At the PBEsol level, GeMgN$_{2}$ (110) [I-42d, #122] (film thickness 5.0 Å) shows a surface energy σ of 1.88 J m⁻². According to HSE06, Cu$_{2}$Nb (100) [I4/mmm, #139] (film thickness 8.1 Å) has a DOS within ~0.2 eV of E$_{F}$ of 0.613 states/eV per atom.